Calculated properties

When 2H-WSSe [P6₃mc] (-1% biaxial strain in the (0001) plane) is calculated with rev-vdW-DF2, the atomic volume is 18.9 Å^3/atom.
We ran PET-OMAD-S (machine-learned potential) on trigonal Zr₄Al₂CN [P3̄m1] (+2.4% biaxial strain in the (0001) plane) and found that its atomic volume is 17.0 Å^3/atom.